First-principles data

PBEsol+DMFT predicts that triclinic LaPdO4 (P-1) has a long-time d-shell moment in the paramagnet (maximum over sites) of 0.593 μ_B, a maximum instantaneous local moment of a d shell of 1.157 μ_B and a quasiparticle mass enhancement of 2.625.
PBEsol+DMFT gives C40 VSi2 (P6222) a long-time d-shell moment in the paramagnet (maximum over sites) of 0.218 μ_B, a maximum instantaneous local moment of a d shell of 1.831 μ_B and a quasiparticle mass enhancement of 1.218.
PBEsol+DMFT predicts that monoclinic NiAg4Sn (C2/m) (same cell size and shape as PdAg4Sn) has a long-time d-shell moment in the paramagnet (maximum over sites) of 0.266 μ_B, a maximum instantaneous local moment of a d shell of 0.976 μ_B and a quasiparticle mass enhancement of 1.531.
PBEsol+DMFT gives trigonal PtTiTe3S (P3m1) a long-time d-shell moment in the paramagnet (maximum over sites) of 0.341 μ_B, a maximum instantaneous local moment of a d shell of 1.506 μ_B and a quasiparticle mass enhancement of 1.271.
PBEsol+DMFT predicts that YHfRu2 (P4/mmm) has a long-time d-shell moment in the paramagnet (maximum over sites) of 0.046 μ_B, a maximum instantaneous local moment of a d shell of 1.445 μ_B and a quasiparticle mass enhancement of 1.084.
PBEsol+DMFT gives hexagonal Be5Ti (P6/mmm) (same cell size and shape as Be5Hf) a long-time d-shell moment in the paramagnet (maximum over sites) of 0.247 μ_B, a maximum instantaneous local moment of a d shell of 1.761 μ_B and a quasiparticle mass enhancement of 1.232.
PBEsol+DMFT predicts that Ta3MoSi2 (Fmm2) has a long-time d-shell moment in the paramagnet (maximum over sites) of 0.140 μ_B, a maximum instantaneous local moment of a d shell of 1.757 μ_B and a quasiparticle mass enhancement of 1.041.
PBEsol+DMFT gives trigonal YPd2As2 (P-3m1) a long-time d-shell moment in the paramagnet (maximum over sites) of 0.037 μ_B, a maximum instantaneous local moment of a d shell of 0.802 μ_B and a quasiparticle mass enhancement of 1.029.
PBEsol+DMFT gives TiAgCu (I4mm) (on the lattice of ZrAgCu) a long-time d-shell moment in the paramagnet (maximum over sites) of 0.598 μ_B, a maximum instantaneous local moment of a d shell of 1.772 μ_B and a quasiparticle mass enhancement of 1.695.
PBEsol+DMFT gives tetragonal CaCuO2 (P4/mmm) (+2% [100] uniaxial strain) a long-time d-shell moment in the paramagnet (maximum over sites) of 0.243 μ_B, a maximum instantaneous local moment of a d shell of 0.793 μ_B and a quasiparticle mass enhancement of 2.106.
PBEsol+DMFT predicts that tetragonal Ti4NbCo5 (P4/mmm) has a long-time d-shell moment in the paramagnet (maximum over sites) of 0.437 μ_B, a maximum instantaneous local moment of a d shell of 1.754 μ_B and a quasiparticle mass enhancement of 1.511.
PBEsol+DMFT predicts that orthorhombic Hf2Nb2C3N (Pmmm) has a long-time d-shell moment in the paramagnet (maximum over sites) of 0.036 μ_B, a maximum instantaneous local moment of a d shell of 1.642 μ_B and a quasiparticle mass enhancement of 1.043.